Formula, System, Theory, Remark, Shortest bond length Rh-Rh [Å], Longest bond length Rh-Rh [Å], Bond length Rh-Mo (to the adsorbate) [Å]
adsorbate-free Rh(111), "surface Rh atom (bonded to 9 Rh, and to Mo of the adsorbate; level with the adsorbate-free surface's top heavy atom) beside the adsorbed product of the step MoOCl4 → MoOCl3* + Cl*, adsorbed at a surface density of 1.01 × 10¹⁴ per cm²", r²SCAN+rVV10, the product may have lower forms, 2.61, 2.78, 2.38